With a learned potential, we obtain for BeCdAs$_4$ (F222, orthorhombic) (pair: Be Cd) a lowest two-atom swap energy from a machine-learned potential (MLIP-relaxed cells, no DFT relaxation) of 0.73 eV and a MLIP energy of the most stable alternative ordering relative to the crystal (smallest cells, or any cell if clearly below the crystal, relaxed with the MLIP but not DFT) of 14 meV/atom.

With a learned potential, we obtain for YBiTe (P4/nmm, tetragonal) (pair: Bi Te) a lowest two-atom swap energy from a machine-learned potential (MLIP-relaxed cells, no DFT relaxation) of 1.15 eV and a MLIP energy of the most stable alternative ordering relative to the crystal (smallest cells, or any cell if clearly below the crystal, relaxed with the MLIP but not DFT) of 196 meV/atom.

With a learned potential, we obtain for NiSc$_4$N$_3$ (P4mm, tetragonal) (pair: N Ni) a lowest two-atom swap energy from a machine-learned potential (MLIP-relaxed cells, no DFT relaxation) of 5.82 eV.

With a learned potential, we obtain for Sc$_3$Hf$_3$Os$_4$Ir$_2$ (P$\bar{3}$m1, trigonal) (pair: Ir Os) a lowest two-atom swap energy from a machine-learned potential (MLIP-relaxed cells, no DFT relaxation) of 0.03 eV and a MLIP energy of the most stable alternative ordering relative to the crystal (smallest cells, or any cell if clearly below the crystal, relaxed with the MLIP but not DFT) of 0.0 meV/atom.

Calculations on Mg$_3$Rh$_4$Al (Im$\bar{3}$m, cubic) (pair: Al Mg) with a learned potential yield a lowest two-atom swap energy from a machine-learned potential (MLIP-relaxed cells, no DFT relaxation) of -0.12 eV and a MLIP energy of the most stable alternative ordering relative to the crystal (smallest cells, or any cell if clearly below the crystal, relaxed with the MLIP but not DFT) of -8 meV/atom.

Calculations on V$_7$Fe$_{17}$Ga$_4$Al$_4$ (I4/mmm, tetragonal) (pair: Fe V) with a learned potential yield a lowest two-atom swap energy from a machine-learned potential (MLIP-relaxed cells, no DFT relaxation) of -0.08 eV and a MLIP energy of the most stable alternative ordering relative to the crystal (smallest cells, or any cell if clearly below the crystal, relaxed with the MLIP but not DFT) of -1 meV/atom.

With a learned potential, we obtain for MnGeO$_4$ (Cmmm, orthorhombic) (pair: Ge Mn) a lowest two-atom swap energy from a machine-learned potential (MLIP-relaxed cells, no DFT relaxation) of 0.01 eV and a MLIP energy of the most stable alternative ordering relative to the crystal (smallest cells, or any cell if clearly below the crystal, relaxed with the MLIP but not DFT) of -9 meV/atom.

Calculations on magnesium tin nitride (R$\bar{3}$m, rhombohedral) (pair: Mg Sn) with a learned potential yield a lowest two-atom swap energy from a machine-learned potential (MLIP-relaxed cells, no DFT relaxation) of 0.63 eV and a MLIP energy of the most stable alternative ordering relative to the crystal (smallest cells, or any cell if clearly below the crystal, relaxed with the MLIP but not DFT) of 14 meV/atom.